Task: estimate the DFT (r2SCAN) result for Zr6Cu5Ga (Immm).
Answer: density of states at the Fermi level 0.73 per eV per atom

Q: What does DFT (r2SCAN) give for tetragonal Al3 La2 Pt4 Si1 (P-4m2)?
A: The density of states at the Fermi level is 0.54 per eV per atom.

Task: estimate the DFT (r2SCAN) result for tetragonal Al2 Ni2 Pt1 Rh1 Ti2 (P-4m2).
Answer: density of states at the Fermi level 0.36 per eV per atom

Q: What does DFT (r2SCAN) give for tetragonal As1 Ca2 Cu4 P3 (P-4m2)?
A: The density of states at the Fermi level is 0.27 per eV per atom.

Q: What does r²SCAN+rVV10 give for Bi3Te (Pmm2)?
A: The density of states at the Fermi level is 0.73 per eV per atom.

Q: What does r²SCAN+rVV10 give for monoclinic Ba2 Ni1 P2 (C2/m)?
A: The density of states at the Fermi level is 0.58 per eV per atom.

Task: estimate the DFT (r2SCAN) result for tetragonal Ag6 In1 Mg1 (P4/mmm).
Answer: density of states at the Fermi level 0.26 per eV per atom

Task: estimate the DFT (r2SCAN) result for hexagonal Ge2 La1 Pd4 Y1 (P-6m2).
Answer: density of states at the Fermi level 0.58 per eV per atom

Q: What does DFT (r2SCAN) give for tetragonal Nb4 Ni1 P1 (P4/mcc)?
A: The density of states at the Fermi level is 0.72 per eV per atom.

Q: What does DFT (r2SCAN) give for YAuZn3 (Cmcm)?
A: The density of states at the Fermi level is 0.43 per eV per atom.

Q: What does DFT (r2SCAN) give for orthorhombic Ag5 Pd6 Sb1 (Immm)?
A: The density of states at the Fermi level is 0.26 per eV per atom.

Task: estimate the r²SCAN+rVV10 result for orthorhombic Sb4 Y3 Zr1 (Cmmm).
Answer: density of states at the Fermi level 0.28 per eV per atom

Q: What does r²SCAN+U give for orthorhombic Mn2 O8 Sr3 Y1 (Amm2)?
A: The density of states at the Fermi level is 0.052 per eV per atom.

Task: estimate the DFT (r2SCAN) result for trigonal Ba4 O12 Rh1 Ti3 (P3m1).
Answer: density of states at the Fermi level 0.21 per eV per atom

Task: estimate the r²SCAN+rVV10 result for Bi8Se3 (R-3m).
Answer: density of states at the Fermi level 0.061 per eV per atom

Task: estimate the DFT (r2SCAN) result for monoclinic Ni1 P4 Tc3 (Pm).
Answer: density of states at the Fermi level 0.23 per eV per atom

Q: What does DFT (r2SCAN) give for CsTe2O6 (Fd-3m)?
A: The density of states at the Fermi level is 0.034 per eV per atom.

Task: estimate the r²SCAN+rVV10 result for triclinic Bi4 Hg3 Sb2 (P-1).
Answer: density of states at the Fermi level 0.29 per eV per atom

Q: What does DFT (r2SCAN) give for tetragonal Mo1 Sn4 Ti1 (I4/mcm)?
A: The density of states at the Fermi level is 0.32 per eV per atom.

Q: What does DFT (r2SCAN) give for monoclinic B1 Co2 Zn1 (C2/m)?
A: The density of states at the Fermi level is 0.54 per eV per atom.

Task: estimate the DFT (r2SCAN) result for rhombohedral C4 Mo1 Nb1 Zr2 (R3m).
Answer: density of states at the Fermi level 0.28 per eV per atom

Q: What does DFT (r2SCAN) give for cubic Ge13 Ru4 Tm3 (Pm-3n)?
A: The density of states at the Fermi level is 0.31 per eV per atom.

Task: estimate the DFT (r2SCAN) result for Ca6BiO8 (Fm-3m).
Answer: density of states at the Fermi level 0.21 per eV per atom

Q: What does DFT (r2SCAN) give for monoclinic Ca8 Ga1 Zn2 (C2/m)?
A: The density of states at the Fermi level is 0.59 per eV per atom.

Q: What does DFT (r2SCAN) give for triclinic Pt2 Rh8 V1 (P-1)?
A: The density of states at the Fermi level is 1.25 per eV per atom.

Task: estimate the DFT (r2SCAN) result for tetragonal Ge1 In3 Pt4 Sr2 (P-4m2).
Answer: density of states at the Fermi level 0.42 per eV per atom

Task: estimate the DFT (r2SCAN) result for orthorhombic La4 N5 Sr1 (Immm).
Answer: density of states at the Fermi level 0.61 per eV per atom

Task: estimate the r²SCAN+rVV10 result for monoclinic Ca1 Sc1 Se4 Sr2 (P2/m).
Answer: density of states at the Fermi level 0.31 per eV per atom

Task: estimate the DFT (r2SCAN) result for orthorhombic Al1 Cu5 Si1 (Cmcm).
Answer: density of states at the Fermi level 0.23 per eV per atom

Task: estimate the DFT (r2SCAN) result for Hf2Pt9Sb (P4/mmm).
Answer: density of states at the Fermi level 0.28 per eV per atom

Q: What does DFT (r2SCAN) give for orthorhombic Ge1 Ir1 Ni1 (Pnma)?
A: The density of states at the Fermi level is 0.61 per eV per atom.

Q: What does DFT (r2SCAN) give for monoclinic O9 Sc1 Se3 (Cc)?
A: The density of states at the Fermi level is 0.031 per eV per atom.